First-principles data

1. CuCoAl2 [Fm-3m]: DFT-r2SCAN (remark: without LO-TO splitting) highest zone-center phonon 337 cm⁻¹
2. NiVAs2 [Pmn21]: MACE-MPA-0 (machine-learned potential) (remark: without LO-TO splitting) highest zone-center phonon 243 cm⁻¹